Compound	System	Method	Remark	Result
the aqueous cleavage of the Hf-O bond of Hf(OH)3-OTi(OH)3 (a cluster model of doped or mixed HfO2) by H3PO4	3 further explicit waters, etchant at 1 mol/L, a path on which the metal first binds the new group	PBE0-D3(BJ)/SMD//B3LYP-D4	this method missed its lab check; the change with temperature is unreliable; the metal has fewer neighbors than in many solids, so may react far more easily than its film; the metal may hold too few waters; ωB97M-V's barriers on metals are below measured ones; forms with a further bridge, which can be much lower, were left out	log10 of the Eyring rate per bond in s⁻¹ (80 °C, 1 mol/L of etchant) 1.4; log10 of the Eyring rate per bond in s⁻¹ (160 °C, 1 mol/L of etchant) 3.2
amorphous Ga-Zn-O with Ga:Zn = 2:1	Ga atom (bonded to 4 O at 1.81 to 1.87 Å) (the 2nd highest in coupling of 3 such), melt-quench model no. 3, without defects	HSE06 on r²SCAN geometries	such values missed their lab check; a learned potential made the glass	quadrupole coupling C_Q of ⁷¹Ga 14.8 MHz